Computed values

When H3PO4-mediated aqueous Si-O bond scission in Si(CH2Cl)(CH3)2-OSiH3, modelling a silylated oxide or a low-k film (direct mechanism with no adduct intermediate, 3 additional explicit waters, etchant concentration 1 mol/L) is calculated with r²SCAN-D4/SMD//B3LYP-D4 (remark: this method missed its lab check), the overall free-energy barrier ΔG‡ (25 °C, largest climb from the reactants or any earlier minimum) is 100.7 kJ mol⁻¹ and the log10(k_Eyring/s⁻¹) per bond at 25 °C with 1 mol/L etchant is -4.8.
We ran ωB97M-V/SMD//B3LYP-D4 on the aqueous oxidation of the Si-Si bond of Si(SiH3)(OH)2-SiH3 (a cluster model of silicon) by ClO⁻ (3 further explicit waters, etchant at 1 mol/L, one-step oxidation) (remark: this method missed its lab check; only the oxidant's O transfer was searched, and its Cl transfer may be much faster) and found that its overall free-energy barrier ΔG‡ (25 °C, largest climb from the reactants or any earlier minimum) is 39.6 kJ mol⁻¹, its log10(k_Eyring/s⁻¹) per bond at 25 °C with 1 mol/L etchant is 5.9 and its base-10 logarithm of the second-order rate constant per bond in L/(mol·s) from the Eyring equation at 25 °C and infinite dilution is 5.9.
We ran DLPNO-CCSD(T)/CBS//B3LYP-D4 plus ωB97M-V/SMD solvation on the two-HF pathway for Si–N cleavage of the silicon nitride model cluster Si(OH)2F-NHSiH3 in water (3 additional explicit water molecules, 1 M preassociated etchant, associative pathway) (remark: this method missed its lab check; ωB97M-V's Si-N barriers are far below those from measured etch rates) and found that its overall free-energy barrier ΔG‡ (25 °C, largest climb from the reactants or any earlier minimum) is 45.6 kJ mol⁻¹ and its log10 of the per-bond transition state theory rate in s⁻¹ at 25 °C with 1 M preformed etchant complex is 4.8.
When the aqueous oxidation of the Si-Ge bond of Si(OH)-Ge at a corner of a ten-atom cage cut from silicon and capped with H, as on a (111) face, with Si elsewhere (a cluster model of SiGe) by peracetic acid (microsolvated by 3 additional H2O, c(etchant) = 1 mol/L, oxidation in multiple steps) is calculated with PBE0-D3(BJ)/SMD//B3LYP-D4 (remark: this method missed its lab check; ωB97M-V's barriers for Ge and SiGe are far above those from measured etch rates), the overall free-energy barrier ΔG‡ (25 °C, largest climb from the reactants or any earlier minimum) is 80.4 kJ mol⁻¹ and the log10(k_Eyring/s⁻¹) per bond at 25 °C with 1 mol/L etchant is -1.3.
When the aqueous scission of the silicon–oxygen bond in Si(OSiH3)2(OH)-OSiH3 (a molecular model for SiO2) by H3PO4 in the presence of H3O⁺ (microsolvated by 3 additional H2O, c(preassociated etchant) = 1 mol/L, competing associative path, not the lowest path found) is calculated with r²SCAN-D4/SMD//B3LYP-D4 (remark: this method missed its lab check), the overall free-energy barrier ΔG‡ (25 °C, largest climb from the reactants or any earlier minimum) is 79.9 kJ mol⁻¹.
We ran LC-ωPBE-D3(BJ)/SMD//B3LYP-D4 on the aqueous oxidation of the In-As bond of In(OH)2(H2O)-AsH2 (a cluster model of InAs) by Cl2 (3 further explicit waters, etchant at 1 mol/L, multistep oxidation) (remark: this method missed its lab check; another path, with a much lower barrier, may be taken instead; rough, as its top isn't a saddle; the metal has fewer neighbors than in many solids, so may react far more easily than its film; the metal may hold too few waters; ωB97M-V's barriers on metals are below measured ones) and found that its overall free-energy barrier ΔG‡ (25 °C, largest climb from the reactants or any earlier minimum) is 7.6 kJ mol⁻¹ and its log10(k_Eyring/s⁻¹) per bond at 25 °C with 1 mol/L etchant is 11.5.
We ran ωB97M-V/C-PCM//B3LYP-D4 on Ge-O bond breaking in the cluster Ge(GeH3)(OH)2-OGeH3, modelling the native oxide of germanium, by HF2⁻ in aqueous solution (associative pathway, 3 additional explicit waters, etchant concentration 1 mol/L) (remark: this method missed its lab check) and found that its overall free-energy barrier ΔG‡ (25 °C, largest climb from the reactants or any earlier minimum) is 41.9 kJ mol⁻¹ and its log10(k_Eyring/s⁻¹) per bond at 25 °C with 1 mol/L etchant is 5.5.
We ran LC-ωPBE-D3(BJ)/SMD//B3LYP-D4 on the neutral hydrolysis of the Si–H bond of SiGe in aqueous media (cluster model: SiH(GeH3)(OH)–H) (+3 explicit H2O, pure H2O, associative) (remark: this method missed its lab check) and found that its overall free-energy barrier ΔG‡ (25 °C, largest climb from the reactants or any earlier minimum) is 109.2 kJ mol⁻¹ and its log10 of the Eyring rate constant per bond (s⁻¹) in pure water at 25 °C is -6.3.
We ran ωB97M-V/C-PCM//B3LYP-D4 on the aqueous cleavage of the Si-N bond of SiF3-NHSi(OH)3 (a cluster model of silicon nitride) by acid hydrolysis with H3O⁺ (3 further explicit waters, etchant at 1 mol/L, an alternative to the lowest path found, associative path) (remark: this method missed its lab check; ωB97M-V's Si-N barriers are far below those from measured etch rates) and found that its overall free-energy barrier ΔG‡ (25 °C, largest climb from the reactants or any earlier minimum) is 68.6 kJ mol⁻¹.
We ran PBE0-D3(BJ)/SMD//B3LYP-D4 on the aqueous cleavage of the Zr-O bond of Zr(OH)F2-OZr(OH)3 (a cluster model of ZrO2) by HCl (3 further explicit waters, etchant at 1 mol/L, its parts already together, an alternative to the lowest path found, a path on which the metal first binds the new group) (remark: this method missed its lab check; the metal has fewer neighbors than in many solids, so may react far more easily than its film; the metal may hold too few waters; ωB97M-V's barriers on metals are below measured ones; forms with a further bridge, which can be much lower, were left out) and found that its overall free-energy barrier ΔG‡ (25 °C, largest climb from the reactants or any earlier minimum) is 62.1 kJ mol⁻¹.
When the combined attack of HF(aq) and H3O⁺(aq) that cleaves the Si–N bond in silicon nitride modeled as the cluster Si(NHSiH3)2(NH2)-NH2 (3 additional explicit water molecules, 1 M preassociated etchant, associative pathway) is calculated with ωB97M-V/C-PCM//B3LYP-D4 (remark: this method missed its lab check; rough, as its top isn't a saddle; ωB97M-V's Si-N barriers are far below those from measured etch rates), the overall free-energy barrier ΔG‡ (25 °C, largest climb from the reactants or any earlier minimum) is 27.5 kJ mol⁻¹ and the log10 of the per-bond transition state theory rate in s⁻¹ at 25 °C with 1 M preformed etchant complex is 8.0.
When Si nitride Si-N scission by H3PO4 (SiF3-NHSi(NH2)3 cluster, aqueous phase) (with 3 extra explicit solvent waters and 1 molar etchant, a second alternative (associative) to the lowest-lying pathway found) is calculated with ωB97M-V/C-PCM//B3LYP-D4 (remark: this method missed its lab check; ωB97M-V's Si-N barriers are far below those from measured etch rates), the overall free-energy barrier ΔG‡ (25 °C, largest climb from the reactants or any earlier minimum) is 59.5 kJ mol⁻¹.
When the cleavage of the Ga–Sb bond by aqueous OH⁻ in the GaCl2(H2O)-SbH2 cluster model of GaSb (1 M etchant, +3 explicit H2O, hydrolytic cleavage) is calculated with PBE0-D3(BJ)/SMD//B3LYP-D4 (remark: this method missed its lab check; the metal has fewer neighbors than in many solids, so may react far more easily than its film; the metal may hold too few waters; ωB97M-V's barriers on metals are below measured ones), the overall free-energy barrier ΔG‡ (25 °C, largest climb from the reactants or any earlier minimum) is 98.8 kJ mol⁻¹ and the log10(k_Eyring/s⁻¹) per bond at 25 °C with 1 mol/L etchant is -4.5.
We ran PBE0-D3(BJ)/SMD//B3LYP-D4 on the H3PO4-facilitated reaction of water with SiH(SiH3)F-SiH3 (a silicon cluster model) that breaks the Si–Si bond in aqueous solution (associative pathway, 3 additional explicit waters, etchant concentration 1 mol/L) (remark: this method missed its lab check) and found that its overall free-energy barrier ΔG‡ (25 °C, largest climb from the reactants or any earlier minimum) is 102.6 kJ mol⁻¹ and its log10(k_Eyring/s⁻¹) per bond at 25 °C with 1 mol/L etchant is -5.2.
When wet-chemical oxidation by aqueous ClO⁻ of the Si-H bond in Si(OH)3-H (microsolvated by 3 additional H2O, c(etchant) = 1 mol/L, oxidation in multiple steps) is calculated with LC-ωPBE-D3(BJ)/SMD//B3LYP-D4 (remark: this method missed its lab check; only the oxidant's O transfer was searched, and its Cl transfer may be much faster), the overall free-energy barrier ΔG‡ (25 °C, largest climb from the reactants or any earlier minimum) is 96.0 kJ mol⁻¹ and the log10(k_Eyring/s⁻¹) per bond at 25 °C with 1 mol/L etchant is -4.0.
When the cleavage of the Al–O bond by aqueous OH⁻ in the AlCl2(H2O)-OAl(OH)2(H2O) cluster model of Al2O3 (1 M etchant, +3 explicit H2O, hydrolytic cleavage) is calculated with PBE0-D3(BJ)/SMD//B3LYP-D4 (remark: this method missed its lab check; the metal has fewer neighbors than in many solids, so may react far more easily than its film; the metal may hold too few waters; ωB97M-V's barriers on metals are below measured ones; forms with a further bridge, which can be much lower, were left out), the overall free-energy barrier ΔG‡ (25 °C, largest climb from the reactants or any earlier minimum) is 16.0 kJ mol⁻¹ and the log10(k_Eyring/s⁻¹) per bond at 25 °C with 1 mol/L etchant is 10.0.
We ran r²SCAN-D4/SMD//B3LYP-D4 on the cleavage of the Si–N bond in the silicon nitride model cluster Si(NH2)F2-N(SiH3)2 by aqueous OH⁻ in the presence of N(CH3)4⁺ (microsolvated by 3 additional H2O, c(preassociated etchant) = 1 mol/L, competing associative path, not the lowest path found) (remark: this method missed its lab check; ωB97M-V's Si-N barriers are far below those from measured etch rates) and found that its overall free-energy barrier ΔG‡ (25 °C, largest climb from the reactants or any earlier minimum) is 59.0 kJ mol⁻¹.
When HF-induced Ge-Ge bond breaking in Ge(OH)2F-GeH3 (a germanium cluster model) in water (associative pathway, 3 additional explicit waters, etchant concentration 1 mol/L) is calculated with LC-ωPBE-D3(BJ)/SMD//B3LYP-D4 (remark: this method missed its lab check; ωB97M-V's barriers for Ge and SiGe are far above those from measured etch rates), the overall free-energy barrier ΔG‡ (25 °C, largest climb from the reactants or any earlier minimum) is 190.1 kJ mol⁻¹ and the log10(k_Eyring/s⁻¹) per bond at 25 °C with 1 mol/L etchant is -20.5.
When the aqueous oxidation of the Si-H bond of Si(CH3)3-H (a cluster model of hydrogen-rich SiC or SiCO) by HO2⁻ (3 additional H2O treated explicitly, etchant at 1 mol dm⁻³, oxidation in one elementary step as an alternative to the lowest route found) is calculated with DLPNO-CCSD(T)/CBS//B3LYP-D4 plus ωB97M-V/SMD solvation (remark: this method missed its lab check), the overall free-energy barrier ΔG‡ (25 °C, largest climb from the reactants or any earlier minimum) is 99.8 kJ mol⁻¹.
When the aqueous cleavage of the Si-O bond of SiF-O at a corner of the cube Si8O12, whose other corners bear H (a cluster model of SiO2) by HF (associative pathway, 3 additional explicit waters, etchant concentration 1 mol/L) is calculated with LC-ωPBE-D3(BJ)/SMD//B3LYP-D4 (remark: this method missed its lab check), the overall free-energy barrier ΔG‡ (25 °C, largest climb from the reactants or any earlier minimum) is 65.7 kJ mol⁻¹ and the log10(k_Eyring/s⁻¹) per bond at 25 °C with 1 mol/L etchant is 1.3.
When the aqueous cleavage of the Ge-N bond of GeF3-NH2 (a cluster model of the oxidised surface of a nitride of Ge) by OH⁻ (3 further explicit waters, etchant at 1 mol/L, an alternative to the lowest path found, associative path) is calculated with ωB97M-V/C-PCM//B3LYP-D4 (remark: this method missed its lab check), the overall free-energy barrier ΔG‡ (25 °C, largest climb from the reactants or any earlier minimum) is 43.9 kJ mol⁻¹.
When the aqueous cleavage of the Si-Si bond of SiF3-Si(OH)3 (a cluster model of silicon) by HF2⁻ (3 further explicit waters, etchant at 1 mol/L, associative path) is calculated with ωB97M-V/SMD//B3LYP-D4 (remark: this method missed its lab check), the overall free-energy barrier ΔG‡ (25 °C, largest climb from the reactants or any earlier minimum) is 48.9 kJ mol⁻¹, the log10(k_Eyring/s⁻¹) per bond at 25 °C with 1 mol/L etchant is 4.2 and the base-10 logarithm of the second-order rate constant per bond in L/(mol·s) from the Eyring equation at 25 °C and infinite dilution is 8.2.
When the aqueous cleavage of the Si-O bond of Si(OH)3-OGa(OH)2(H2O) (a cluster model of a silicate of Ga) by HF2⁻ (3 further explicit waters, etchant at 1 mol/L, associative path) is calculated with ωB97M-V/SMD//B3LYP-D4 (remark: this method missed its lab check; the metal has fewer neighbors than in many solids, so may react far more easily than its film; the metal may hold too few waters; forms with a further bridge, which can be much lower, were left out), the overall free-energy barrier ΔG‡ (25 °C, largest climb from the reactants or any earlier minimum) is 44.4 kJ mol⁻¹ and the log10(k_Eyring/s⁻¹) per bond at 25 °C with 1 mol/L etchant is 5.0.
We ran LC-ωPBE-D3(BJ)/SMD//B3LYP-D4 on the aqueous cleavage of the Si-H bond of Si(OSiH3)(SiH3)2-H (a cluster model of silicon's native oxide) by acid hydrolysis with H3O⁺ (3 additional explicit H₂O, etchant at 1 mol L⁻¹, alternative pathway (associative) rather than the lowest found) (remark: this method missed its lab check; a structure keeps a stray imaginary mode; probably too high, as the hydronium must stay beside the bond) and found that its overall free-energy barrier ΔG‡ (25 °C, largest climb from the reactants or any earlier minimum) is 132.6 kJ mol⁻¹.
We ran LC-ωPBE-D3(BJ)/SMD//B3LYP-D4 on the cleavage of the Si–O bond by aqueous HF2⁻ in the Si(GeH3)3-OH cluster model of SiGe (associative pathway, 3 additional explicit waters, etchant concentration 1 mol/L) (remark: this method missed its lab check) and found that its overall free-energy barrier ΔG‡ (25 °C, largest climb from the reactants or any earlier minimum) is 52.4 kJ mol⁻¹ and its log10(k_Eyring/s⁻¹) per bond at 25 °C with 1 mol/L etchant is 3.6.
We ran LC-ωPBE-D3(BJ)/SMD//B3LYP-D4 on the aqueous cleavage of the Si-C bond of Si(OH)2F-CH2SiH3 (a cluster model of SiC or SiCO) by H3PO4 (3 further explicit waters, etchant at 1 mol/L, associative path) (remark: this method missed its lab check) and found that its overall free-energy barrier ΔG‡ (25 °C, largest climb from the reactants or any earlier minimum) is 158.3 kJ mol⁻¹ and its log10(k_Eyring/s⁻¹) per bond at 25 °C with 1 mol/L etchant is -14.9.
When the aqueous cleavage of the Ge-O bond of Ge(OH)3-OSiH3 (a cluster model of SiGe's oxide) by OH⁻ (2 further explicit waters, etchant at 1 mol/L, associative path) is calculated with ωB97M-V/SMD//B3LYP-D4 (remark: this method missed its lab check), the overall free-energy barrier ΔG‡ (25 °C, largest climb from the reactants or any earlier minimum) is 33.2 kJ mol⁻¹ and the log10(k_Eyring/s⁻¹) per bond at 25 °C with 1 mol/L etchant is 7.0.
We ran PBE0-D3(BJ)/SMD//B3LYP-D4 on H3O⁺-assisted hydrolysis of Cd(OH)(H2O)2–SeH (a cluster mimicking CdSe) at the Cd–Se bond in water (1 M etchant, +3 explicit H2O, hydrolytic cleavage) (remark: this method missed its lab check; a structure keeps a stray imaginary mode; the metal has fewer neighbors than in many solids, so may react far more easily than its film; the metal may hold too few waters; ωB97M-V's barriers on metals are below measured ones) and found that its overall free-energy barrier ΔG‡ (25 °C, largest climb from the reactants or any earlier minimum) is 51.4 kJ mol⁻¹ and its log10(k_Eyring/s⁻¹) per bond at 25 °C with 1 mol/L etchant is 3.8.
When H3PO4-aided B-N bond scission by H2O in B(NH2)(OH)-NHB(NH2)2 (cluster representing boron nitride), aqueous phase (associative pathway, 3 additional explicit waters, etchant concentration 1 mol/L) is calculated with ωB97M-V/SMD//B3LYP-D4 (remark: this method missed its lab check; probably overstates the barrier, as another protonated group would leave first), the overall free-energy barrier ΔG‡ (25 °C, largest climb from the reactants or any earlier minimum) is 35.5 kJ mol⁻¹ and the log10(k_Eyring/s⁻¹) per bond at 25 °C with 1 mol/L etchant is 6.6.
When the reaction in which H2O2 in water oxidizes the aluminum–nitrogen bond of the AlN model cluster Al(OH)2(H2O)-NH2 (microsolvated by 3 additional H2O, c(etchant) = 1 mol/L, oxidation in multiple steps) is calculated with LC-ωPBE-D3(BJ)/SMD//B3LYP-D4 (remark: this method missed its lab check; the metal has fewer neighbors than in many solids, so may react far more easily than its film; the metal may hold too few waters; ωB97M-V's barriers on metals are below measured ones), the overall free-energy barrier ΔG‡ (25 °C, largest climb from the reactants or any earlier minimum) is 175.5 kJ mol⁻¹ and the log10(k_Eyring/s⁻¹) per bond at 25 °C with 1 mol/L etchant is -18.0.
We ran LC-ωPBE-D3(BJ)/SMD//B3LYP-D4 on the aqueous cleavage of the Zr-O bond of Zr(OH)3-OZr(OH)3 (a cluster model of ZrO2) by HF (2 further explicit waters, etchant at 1 mol/L, a path on which the metal first binds the new group) (remark: this method missed its lab check; the metal has fewer neighbors than in many solids, so may react far more easily than its film; the metal may hold too few waters; ωB97M-V's barriers on metals are below measured ones; forms with a further bridge, which can be much lower, were left out) and found that its overall free-energy barrier ΔG‡ (25 °C, largest climb from the reactants or any earlier minimum) is 50.0 kJ mol⁻¹ and its log10(k_Eyring/s⁻¹) per bond at 25 °C with 1 mol/L etchant is 4.0.
We ran PBE0-D3(BJ)/SMD//B3LYP-D4 on the aqueous cleavage of the Si-O bond of SiF3-OAl(OH)2(H2O) (a cluster model of a silicate of Al) by water (helped by H3PO4) (3 further explicit waters, etchant at 1 mol/L, associative path) (remark: this method missed its lab check; the metal has fewer neighbors than in many solids, so may react far more easily than its film; the metal may hold too few waters; forms with a further bridge, which can be much lower, were left out) and found that its overall free-energy barrier ΔG‡ (25 °C, largest climb from the reactants or any earlier minimum) is 57.8 kJ mol⁻¹ and its log10(k_Eyring/s⁻¹) per bond at 25 °C with 1 mol/L etchant is 2.7.